formula & symmetry & case & functional & result \\
\hline
In3Te4 & R-3m & +1.5% uniaxial strain along [0001] & r2SCAN & density of states within about 0.2 eV of the Fermi level 0.190 states/eV per atom \\
V7Mo2 & C2/m & at 4 GPa & r2SCAN & lattice constant a 9.455 Å; lattice constant b 3.010 Å; lattice constant c 9.017 Å; density 7.469 g/cm³; mean distance to the nearest neighbour 2.575 Å; shortest distance from V to its first shell of neighbours 2.564 Å \\